Computed values

Compound & Case & Functional & Remark & Result \\
\hline
missing O atom with 2 H atoms added, near the boundary of monoclinic HfO$_{2}$(001) on amorphous SiO$_{2}$ & 0.2 Å into the monoclinic HfO2 from interface 1 & HSE06 & one site in one model & net spin moment, q = +2 0.00 μ_B \\
Au on Si's site near the interface of pseudomorphic Si0.75Ge0.25 on Si(001) & 2.0 Å into the Si from interface 1, at a site bonded to 4 Si & HSE06 & one site in one model & net spin moment, q = -2 1 μ_B; nearest-neighbour distance of the Au atom (Au–Si), q = -2 2.373 angstrom; partial charge of the gold atom from intrinsic atomic orbitals, charge state -2 0.63 e; largest atomic Hirshfeld spin population, on Au, charge state -2 0.20 μ_B \\
Ni_Pt + V_Se complex in suspended monolayer 1T-PtSe$_{2}$ & - & HSE06 & may be a broken-symmetry spin state; such sites, shapes and spins missed their lab check & net spin magnetic moment (q = 0) 0.0 μ_B; net spin magnetic moment (q = -1) 1 μ_B; net spin magnetic moment (q = -2) 2 μ_B \\
interstitial hydrogen near the interface between nitrided SiO$_{2}$ and 4H-SiC(11$\bar{2}$0) & 0.2 Å into the 4H-SiC from interface 1, bonded to 1 N at charge +1, bonded to 1 Si at charge -1 & HSE06 & one site in one model & net spin moment, q = +1 0.00 μ_B; nearest-neighbour distance of the H atom (H–N), q = +1 1.027 angstrom; partial charge of the hydrogen atom from intrinsic atomic orbitals, charge state +1 0.33 e \\
one F atom on a free-standing trigonal prismatic (1H) MoS$_{2}$ monolayer with one top-plane S atom removed & where it lands from below & rev-vdW-DF2 on r2SCAN+rVV10 geometries & - & total magnetization 1 μ_B \\
a Si vacancy near the interface of Si2N2O on Si(001) & 5.2 Å into the Si from interface 1, at a site bonded to 4 Si & HSE06 & one site in one model & net spin moment, q = -2 0.00 μ_B; d(Si–Si), shortest across the vacancy in the -2 charge state 2.56 angstrom \\
SiO2 on Si0.75Ge0.25(001) strained to Si & Si dangling bond (backed by two Si and one Ge, a centre of the Pb family) with added NH2 near the interface, 0.9 Å into the Si0.75Ge0.25 from interface 1 & HSE06 & one site in one model & net spin moment, q = 0 0.00 μ_B \\
an O vacancy with added 2 H near the interface of SiO2 on relaxed Si0.25Ge0.75(001) & 0.0 Å into the amorphous SiO2 from interface 1 & HSE06 & one site in one model; the passivant doesn't stay bonded at the defect & net spin moment, q = +1 1 μ_B; largest atomic Hirshfeld spin population, on Si, charge state +1 0.54 μ_B \\
H atom in an interstitial position near the boundary between orthorhombic Hf$_{0.5}$Zr$_{0.5}$O$_{2}$(100) and amorphous Al$_{2}$O$_{3}$ & 5.4 Å into the amorphous Al2O3 from interface 2, bonded to 1 O at charge +1, bonded to 2 Al at charge -1 & HSE06 & one site in one model & net spin moment, q = +1 0.00 μ_B; nearest-neighbour distance of the H atom (H–O), q = +1 0.991 angstrom; partial charge of the hydrogen atom from intrinsic atomic orbitals, charge state +1 0.39 e \\
Si vacancy near the Al$_{2}$O$_{3}$/4H-SiC(0001) interface & 3.3 Å into the 4H-SiC from interface 1, the Si face, (0001), of 4H-SiC against Al2O3, at a site bonded to 4 C & HSE06 & one site in one model; the defect moves or rebonds away from this site & net spin moment, q = +1 1 μ_B; d(C–C), shortest across the vacancy in the +1 charge state 1.56 angstrom; largest atomic Hirshfeld spin population, on C, charge state +1 0.48 μ_B \\
complex of one oxygen vacancy and 2 hydrogen atoms near the interface of Al$_{2}$O$_{3}$ on GaN(0001) & 2.7 Å into the amorphous Al2O3 from interface 1, the Ga face, (0001), of GaN against Al2O3 & HSE06 & one site in one model & net spin moment, q = +2 0.00 μ_B \\
one F atom on free-standing monolayer h-BN with a single-ring six-atom nanopore & where it lands & RPBE-D3(0) on r2SCAN+rVV10 geometries & - & total magnetization 1 μ_B \\
normal Ge-Ge bond in the near-interface region of GeO$_{2}$ on (001)-oriented Ge (model 2) & 0.3 Å into the Ge from interface 1, at a site bonded to 3 Ge + 1 O & HSE06 & one site in one model & net spin moment, q = +2 0.00 μ_B; shortest distance across the site, Ge-Ge (charge state +2) 3.66 Å \\
Y_Al near the a-Al$_{2}$O$_{3}$/a-InGaZnO$_{4}$ interface & 0.5 Å into the amorphous InGaZnO4 from interface 2, at a site bonded to 4 O & HSE06 & one site in one model & net spin moment, q = 0 0.00 μ_B; nearest-neighbour distance of the Y atom (Y–O), q = 0 2.142 angstrom; partial charge of the yttrium atom from intrinsic atomic orbitals, charge state 0 1.30 e \\
Ga vacancy near the HfO$_{2}$/GaN(0001) interface & 4.2 Å into the GaN from interface 2, the N face, (000-1), of GaN against HfO2, at a site bonded to 4 N & HSE06 & one site in one model & net spin moment, q = -1 2 μ_B; d(N–N), shortest across the vacancy in the -1 charge state 3.38 angstrom; largest atomic Hirshfeld spin population, on N, charge state -1 0.76 μ_B \\
Mo vacancy near the interface of amorphous SiO$_{2}$ on monolayer MoS$_{2}$ & 3.1 Å into the monolayer MoS2 from interface 1, at a site bonded to 6 S & HSE06+D3(BJ) & one site in one model; a broken-symmetry spin state & net spin moment, q = 0 0.00 μ_B; d(S–S), shortest across the vacancy in the 0 charge state 2.02 angstrom; largest atomic Hirshfeld spin population, on Mo, charge state 0 -0.52 μ_B \\
In on Hf's site near the interface of amorphous HfO2 on amorphous In3GaZn2O8 & 5.7 Å into the amorphous HfO2 from interface 1, at a site bonded to 6 O & HSE06 & one site in one model & net spin moment, q = -1 0.00 μ_B; nearest-neighbour distance of the In atom (In–O), q = -1 2.019 angstrom; partial charge of the indium atom from intrinsic atomic orbitals, charge state -1 1.17 e \\
C_O-H complex near the a-HfO$_{2}$/a-InGaZn$_{4}$O$_{7}$ interface & 0.2 Å into the amorphous HfO2 from interface 1 & HSE06 & one site in one model; its depth differs with its charge & net spin moment, q = 0 1 μ_B; largest atomic Hirshfeld spin population, on C, charge state 0 0.52 μ_B \\
V_O near the SiO$_{2}$/Si(111) interface & 0.6 Å into the amorphous SiO2 from interface 1, at a site bonded to 2 Si & HSE06 & one site in one model & net spin moment, q = 0 0.00 μ_B; d(Si–Si), shortest across the vacancy in the 0 charge state 2.57 angstrom \\
V_O near the HfSiO$_{4}$/Si(001) interface & 4.0 Å into the amorphous HfSiO4 from interface 1, the upper (001) face of Si against HfSiO4, at a site bonded to 2 Hf + 1 Si & HSE06 & one site in one model & net spin moment, q = 0 0.00 μ_B; shortest distance between neighboring atoms across the vacancy, Si-Hf, charge state 0 2.85 angstrom \\
N vacancy close to the GaN(1$\bar{1}$00)/Si$_{3}$N$_{4}$ interface & 2.5 Å into the amorphous Si3N4 from interface 2, at a site bonded to 3 Si & HSE06 & one site in one model & net spin moment, q = -1 0.00 μ_B; d(Si–Si), shortest across the vacancy in the -1 charge state 2.20 angstrom \\
•N≡Ga3 dangling bond with an added F, near the interface of Si$_{3}$N$_{4}$ on polar-face Al$_{0.25}$Ga$_{0.75}$N & 1.0 Å into the Al0.25Ga0.75N from interface 2, the N face, (000-1), of Al0.25Ga0.75N against Si3N4 & HSE06 & one site in one model; the passivant doesn't stay bonded at the defect; the defect moves or rebonds away from this site; its depth differs with its charge & net spin moment, q = -1 1 μ_B; nearest-neighbour distance of the F atom (F–Si), q = -1 1.704 angstrom; partial charge of the fluorine atom from intrinsic atomic orbitals, charge state -1 -0.56 e; largest atomic Hirshfeld spin population, on N, charge state -1 0.73 μ_B \\
an In vacancy with added 3 H near the interface of amorphous HfO2 on amorphous In2O3 & 3.0 Å into the amorphous In2O3 from interface 1 & HSE06 & one site in one model & net spin moment, q = +3 1 μ_B; largest atomic Hirshfeld spin population, on O, charge state +3 0.51 μ_B \\
an O vacancy with 2 N in place of 2 O beside it near the interface of amorphous SiO2 on β-Ga2O3(-201) & 1.0 Å into the β-Ga2O3 from interface 1 & HSE06 & one site in one model & net spin moment, q = 0 0.00 μ_B \\